First-principles data

* LiAlO2 in P41212, (001) surface, 4.7 Å film: revTPSS electron affinity χ 2.4 eV
* TiSiC2 in No. 156, vanadium dopant on a Ti site (site 2 of 3), site fraction 1/9: PBEsol maximum atom-resolved spin moment 0.131 Bohr magnetons
* In3PAs2(100) surface in No. 5, film thickness 6.3 Å: LDA surface energy per unit area 0.7 J m⁻²
* 4H-Ge(0001) surface, 13.1 Å thick hydrogen-passivated film: SCAN electron affinity χ 4.1 eV